Calculated properties

* SiMe3F adsorbed on amorphous Al2O3 with 7.2 OH per nm², molecular adsorption, coverage 0.90 nm⁻²: r²SCAN+rVV10 (remark: one small patch, and a learned potential made the glass; the surface is metastable, as it has a lower form) shortest bond from adsorbate F to surface Al 1.98 Å, largest change in Si-F bond length on adsorption 0.057 Å, largest change in Si-C bond length on adsorption -0.016 Å
* F adatom on C-precovered, Al-terminated RuAl(100) (7.4 C/nm²), surface cell area 1.07 nm²: rev-vdW-DF2 (remark: the surface itself rearranges; the layer rearranges into a lower form than its reference; the layer has a lower arrangement that the search missed; the search may have missed a lower arrangement of the layer) shortest bond from adsorbate F to surface Al 1.70 Å
* atomic F on the mixed Al/Ni-terminated NiAl(110) surface: rev-vdW-DF2 shortest bond from adsorbate F to surface Al 1.70 Å